DFT results

With PBE, from the optical spectrum, we obtain for YSb4Te3 (space group Pm-3m) (wavelength: 532, thickness: 10) a plasma energy of the free electrons of 8.10 eV.
With PBEsol, harmonic, we obtain for LaAu3In4 (space group P4/mmm, no. 123) (element: La) a lowest optical phonon at Γ (negative if imaginary) by PBEsol of 33 cm⁻¹, a highest phonon at Γ without the LO shift by PBEsol of 163 cm⁻¹, a lowest phonon among the waves that double the cell (negative if imaginary) by PBEsol of 21 cm⁻¹, a most imaginary phonon (negative, or 0 if there is none) by PBEsol of 0 cm⁻¹, a top of the phonon spectrum by PBEsol of 182 cm⁻¹ and a mean phonon frequency by PBEsol of 96 cm⁻¹.
Calculations on wolframite-type ZnWO4 with r2SCAN meta-GGA yield a formation energy of -2.1 eV/atom. Measurements on ZnWO4 (P2/c) find a formation enthalpy of -293 kcal/mol, or -2.12 eV/atom (298 K).
Calculations on Th3CdN (space group Pm-3m, no. 221) with DFT (PBEsol) yield a density of 11.33 g/cm³ and a states at Fermi level of 0.98 per eV per atom.
Calculations on BaCd2Sn2 (space group I4/mmm, no. 139) (wavelength: 508, thickness: 10) with r2SCAN, for the best-conducting or the mean polarisation yield an energy of the lowest plasmon for the best-conducting or the mean polarisation of 9.96 eV.
Calculations on Mg7H12F2 (space group P2/m) with HSE06 hybrid DFT yield an electronic permittivity of 3.31, a lowest optical vibration at Γ of 87 cm⁻¹ and a highest vibration at Γ, with the longitudinal shift of 1506 cm⁻¹.
Calculations on TiNiSi (space group F-43m, no. 216) (temperature: 300) with Boltzmann equation in PET-MAD, on a structure that the potential relaxed and DFT didn't yield a share of the lattice thermal conductivity that is tunnelling between modes at 300 K by the Boltzmann equation in a learned potential of 0.0 %, a share of the heat-carrying phonons' scattering that is by four-phonon collisions at 300 K by the Boltzmann equation in a learned potential of 3 % and a free path beyond which half of the heat is carried at 300 K by the Boltzmann equation in a learned potential of 52.4 nm.
Calculations on Na2Ti2Si2O9 (space group Pbcn, no. 60) with HSE06 hybrid DFT yield a formation energy of -2.9 eV/atom.
With an independent-particle absorption spectrum (r2SCAN, shifted to HSE06's gap), we obtain for RaHfS3 (space group P63/mmc, no. 194) an electronic permittivity by independent particles of 6.92, a long-wave birefringence by independent particles of 0.263, a long-wave refractive index by independent particles of 2.63, a spread of the onset of absorption between polarisations of 0.49 eV and a calculated height of the onset of absorption above the band gap of 0.12 eV.
Calculations on NaAuGa (space group Imm2, no. 44) with r2SCAN meta-GGA yield a formation energy of -0.3 eV/atom.
With r2SCAN+D4, we obtain for La2SiCl2 (space group R-3m, no. 166) an exfoliation energy without the dispersion term of 2.0 meV/Å².
Calculations on NaZn2GaO4 (space group I-42m, no. 121) with HSE06 hybrid DFT yield a calculated least direct gap of 3.35 eV.